Simulation summary

O diffusion along the Σ19 (116)[1-10] symmetric tilt grain boundary in bcc Mo by RPBE (remark: the same calculation in r2SCAN missed its lab check; the path in the bulk is nearly flat, and its top is unsure) => activation energy in the easiest direction minus the bulk value 0.59 eV, Q$_{gb}$ − Q$_{v}$ + E$_{seg}$ (minimum over directions, E$_{seg}$ < 0 for segregation) -1.95 eV